Computed values

- Si-rich a-SiN:H with 13 at.% H (Si52N56H16 model), reaction Si-H + HBr → Si-Br + H2 of one molecule with one Si-H bond, lowest value found among bonds of this type: r2SCAN+rVV10 (remark: barely checked against measurements; the glass is a bond-switching model; probably about 0.2 eV too low, to judge by coupled cluster on molecules; the molecule may have easier ways to react) E(TS) − E(free molecule) − E(empty glass) -0.03 eV